Formula	Case	Method	Remark	Estimated residual outward kinetic energy of WO3 after escape, for a recoil energy of 14.58 eV [eV]	Estimated residual outward kinetic energy of WO3 after escape, for a recoil energy of 16.6 eV [eV]	Estimated residual outward kinetic energy of WO3 after escape, for a recoil energy of 27.66 eV [eV]
pristine monoclinic WO3(001)	recoil ejection of WO from the surface, center-of-mass impulse on WO along the outward normal, with its W atom 1.65 Å below the highest atom and 5 W-O bonds to the substrate, cell area 1.08 nm², T = 0 K	r2SCAN molecular dynamics	not checked against measurements	1.94	3.81	13.81